CdHf (P4/nmm, tetragonal), relaxed using the r2SCAN functional; PBEsol + Boltzmann transport with a constant mean free path (remark: the same calculation in r2SCAN missed its lab check; a component's sign depends on the scattering that is assumed); ordinary weak-field Hall coefficient at 295 K (negative if electron-like) (field along a) 5.05 ×10⁻¹⁰ m³/C; ordinary weak-field Hall coefficient at 295 K (negative if electron-like) (field along c) -1.14 ×10⁻¹⁰ m³/C; ordinary weak-field Hall coefficient at 295 K (negative if electron-like) (averaged over directions) 2.99 ×10⁻¹⁰ m³/C
amorphous multicomponent oxide with In, Ga and Zn cations in a mole ratio of 1:1:2, O atom (bonded to 1 In and 2 Ga; 3.28 Å from the defect) at interstitial H (charge -1; as H on metal; nearest metals Ga at 1.6 Å, Zn at 2.1 Å, Zn at 3.0 Å, In at 3.2 Å and Zn at 3.3 Å); HSE06 on r2SCAN geometries (remark: such values missed their lab check; a learned potential made the glass; usually not the lowest form at this charge; includes a lasting rearrangement of the glass); quadrupole coupling C_Q of ¹⁷O 5.34 MHz